Computed values

With HSE06, we obtain for a nearest-neighbor Vac_O–La_Al pair in alpha-Al2O3 (space group R-3c, #167) (charge +1, spin 1/2, about C1 symmetry, nucleus: Al with 5 O at 1.74 to 1.98 Å, 3.86 Å from the atom with the most spin) (remark: the isotropic part lacks core polarization) a ²⁷Al principal hyperfine constant Aii (smallest in magnitude) of 20.4 MHz, a principal ²⁷Al hyperfine coupling of second-largest magnitude of 20.6 MHz and an aluminum-27 A-tensor principal value with the largest magnitude of 32.3 MHz.
With HSE06, we obtain for a Hg_Al center in Al1 N1 (charge +1, spin 1, about Cs symmetry, nucleus: Al with 4 N at 1.87 to 1.92 Å, 1.92 Å from the atom with the most spin) (remark: the isotropic part lacks core polarization) a ²⁷Al principal hyperfine constant Aii (smallest in magnitude) of -8.35 MHz, a principal ²⁷Al hyperfine coupling of second-largest magnitude of -9.91 MHz and an aluminum-27 A-tensor principal value with the largest magnitude of -10.0 MHz.